Computed values

an orthorhombic AuAg(001) slab (space group Pmma) (5.0 Å slab) was studied in PBEsol (remark: doubtful), where its work function Φ equals 5.1 eV.
A film with its surfaces parallel to the (101) planes of RhAuIn4 (approximately 7 Å thick, {111} in cubic notation, with gallium replacing the outermost indium) was studied in LDA, where its work function Φ equals 4.3 eV.
Within PBEsol, a tetragonal BaAuAl2Ge(100) slab (space group I4mm) (11.1 Å slab) is found to have a work function Φ of 3.5 eV.
Within HSE06, a film with its surfaces parallel to the (010) planes of AgCo2NiF8 (thickness ≈ 10 Å, indices referred to the ordered cell, Cl substituted for the outermost F) is found to have a work function Φ of 6.7 eV.
a rhombohedral Ti2NbMoC4(11-20) slab (space group R-3m) (6.1 Å slab) was studied in r²SCAN+SOC, where its work function Φ equals 3.9 eV.
a tetragonal Ru4Ir4Ni(110) slab (space group I4/mmm) (11.3 Å slab) was studied in LDA, where its work function Φ equals 5.3 eV.
a monoclinic TaNb10(110) slab (space group C2/m) (9.6 Å slab) was studied in r²SCAN+SOC, where its work function Φ equals 3.5 eV.
Within r2SCAN, the (100) surface of Y3Rh (space group Pnma) (10.6 Å film) is found to have a work function Φ of 3.1 eV.
an orthorhombic Ti3Zn2Ga(100) slab (space group Cmmm) (7.9 Å slab) was studied in PBEsol, where its work function Φ equals 4.1 eV.
Within SOGGA, a rhombohedral TaNb2Co9(0001) slab (space group R-3m) (12.3 Å slab) is found to have a work function Φ of 4.8 eV.
Within HISS+SOC, a tetragonal MoIr(110) slab (space group P4/mmm) (9.7 Å slab) is found to have a work function Φ of 4.7 eV.
A film with its surfaces parallel to the (001) planes of TiPSe (thickness ≈ 12 Å, indices referred to the ordered cell, S substituted for the outermost Se) was studied in SOGGA, where its work function Φ equals 4.9 eV.